optB88-vdW run on SiGe in P6_3/mmc finished: average vF = 11.56 10⁵ m/s, relative total energy (Cm phase taken as zero) = 385.4 meV/atom
GGA-PBEsol run on hafnium titanium silicide (HfTiSi2) in Cmmm (remark: doubtful) finished: average vF = 4.046 10⁵ m/s
GGA-PBEsol run on intermetallic Ag3Au in Cmmm, on the lattice of Ag3In (remark: doubtful) finished: average vF = 12.81 10⁵ m/s
revPBE run on intermetallic MnCoPtNi in Pmmm (remark: doubtful) finished: average vF = 2.594 10⁵ m/s